{"formula": "GeSi11", "sg": "C2", "case": "neutral H interstitial, 36-atom cell, Si-rich", "xc": "r2SCAN", "remark": "doubtful: it includes the strain energy of another functional's geometry", "formation energy [eV]": 1.6}
{"formula": "tetragonal C2 N1 Ta1 Zr2", "sg": "I4/mmm, no. 139", "case": "(0 0 1) surface, film thickness 6.8 Å", "xc": "r2SCAN", "work function φ [eV]": 3.0}